HfMnN2 in No. 141; r²SCAN; unscreened plasma energy of free electrons 4.17 eV; least unscreened plasma energy over polarisations 2.69 eV; lowest plasmon 15.89 eV; sunlight absorbed by an opaque piece 64 %; daylight through a 10 nm film 73 %; width of hyperbolic range 0.09 eV
Cr3Mn in P4/mmm; r²SCAN; unscreened plasma energy of free electrons 3.59 eV; least unscreened plasma energy over polarisations 2.91 eV; lowest plasmon 15.56 eV; sunlight absorbed by an opaque piece 51 %; daylight through a 10 nm film 29 %; width of hyperbolic range 0.00 eV
Al2Ga2Ca2Sr in No. 166; r²SCAN; unscreened plasma energy of free electrons 3.14 eV; least unscreened plasma energy over polarisations 2.55 eV; lowest plasmon 11.86 eV; sunlight absorbed by an opaque piece 49 %; daylight through a 10 nm film 16 %; width of hyperbolic range 0.00 eV
Pd6Mg2B in No. 123; r²SCAN; unscreened plasma energy of free electrons 4.32 eV; least unscreened plasma energy over polarisations 3.91 eV; plasmonic quality −ε1/ε2 at 633 nm 0.42; sunlight absorbed by an opaque piece 37 %; daylight through a 10 nm film 24 %; width of hyperbolic range 0.00 eV